First-principles data

When Ho at the Y position (Ho$_{Y}$) in Y$_3$Au$_3$Sb$_4$ (space group I-43d, #220) (growth conditions giving the lowest defect formation energy) is calculated with r2SCAN with HSE06 band edges, the defect formation energy at the valence band maximum (q = 0) is 0.07 eV. When Ca$_4$FeN$_4$(001) (space group Ibca, #73) (outermost layer N, subsurface 2 Ca) is calculated with r2SCAN, the μ$_{loc}$ (topmost Fe atoms) is 1.48 μ_B. When Li2TeCl6 (space group P-31m) is calculated with HSE06, the computed 1L band gap is 3.80 eV. We ran r2SCAN with HSE06 band edges on an As vacancy (V$_{As}$) in Hf$_2$RhIrAs$_2$ (space group Pm, #6) (site multiplicity 1, Wyckoff letter b, coordinates 0.62, 0.5, 0.38) and found that its (1+/0) donor level above the valence band is 0.45 eV and its (1+/0) donor level below the conduction band is 0.11 eV. We ran r2SCAN on Ba$_3$Sc$_2$HfO$_9$(0001) (space group P-3m1, #164) (outermost layer BaO$_3$, subsurface Hf and, on the other side, outermost layer Sc, subsurface BaO$_3$) and found that its mean surface energy γ is 1.38 J/m² and its directionally averaged mean tensile surface stress f is -0.8 N/m. We ran r2SCAN on the (211) surface plane of quadruple perovskite PrCu₃Ru₄O₁₂ (O termination above PrRu (out of PrCuRu₂), O, O and O) and found that its work function Φ is 4.31 eV. We ran r2SCAN on a dilute Nb solute in L12 TiAl$_3$ (space group Pm-3m, #221) (remark: it replaces Ti) and found that its solution energy at the solubility limit is 0.76 eV and its solute misfit volume is 0.9 Å³ per solute atom. We ran r2SCAN on a self-trapped electron in monoclinic Cu$_2$SiS$_3$ (space group Cc, #9) and found that its self-trapping energy E$_{ST}$ is 0.06 eV, its level position below the CBM is 0.70 eV and its energy cost of the lattice distortion is 0.64 eV. When a Hg vacancy (V$_{Hg}$) in cinnabar-type HgSe (space group P3$_2$21, #154) is calculated with HSE06, the (2+/0) transition level above the valence band is 0.67 eV, the (2+/0) transition level below the conduction band is 0.76 eV, the (0/2-) transition level above the valence band is 0.69 eV and the (0/2-) transition level below the conduction band is 0.73 eV. We ran r2SCAN+U+rVV10 on C$_{14}$H$_{30}$CoN$_2$O$_{16}$(100) (space group P-1, #2) (outermost layer O, subsurface O and CH$_4$O, from the bulk band edges) and found that its IP is 6.32 eV. We ran r2SCAN+rVV10 with HSE06 band edges on vanadium at the W position in W$_2$SeS$_3$ (space group Pm, #6) (1b site (0.49, 0.5, 1.0), under growth conditions most favorable to the defect) and found that its defect formation energy at the valence band maximum (q = 0) is 0.44 eV and its defect formation energy at the valence band maximum (q = -1) is 0.53 eV. When TaNi$_2$Te$_2$S (space group P2$_1$/m, #11) is calculated with r2SCAN+rVV10, the interlayer distance in the bulk crystal is 6.65 Å and the min. interlayer contact length is 3.60 Å. When Br at the Se position (Br$_{Se}$) in FeSbSe (space group P2$_1$/c, #14) is calculated with r2SCAN with HSE06 band edges, the (1+/0) donor level above the valence band is 0.64 eV and the (1+/0) donor level below the conduction band is 0.53 eV. We ran r2SCAN on a random alloy of Gd$_2$Si$_{0.75}$Ge$_{0.25}$O$_5$ (space group P2$_1$/c, #14) and found that its E$_{mix}$ is 3.7 meV/atom, its regular-solution interaction parameter is 0.159 eV per shared site, its total spin moment per atom is 0.00 μ_B/atom, its ρ is 6.85 g/cm³ and its volume expansion relative to Vegard's rule is 0.0 %. When interstitial S (S$_{i}$) in BaAl$_4$S$_7$ (space group Pmn2$_1$, #31) is calculated with HSE06 (remark: further charges may be stable), the (2+/0) transition level above the valence band is 0.78 eV, the (2+/0) transition level below the conduction band is 3.37 eV, the (0/2-) transition level above the valence band is 2.69 eV and the (0/2-) transition level below the conduction band is 1.46 eV. We ran r2SCAN+rVV10 on NbSe$_3$(10-1) (space group P2$_1$/m, #11) (outermost layer Se, subsurface 2 Se) and found that its surface energy γ is 0.20 J/m².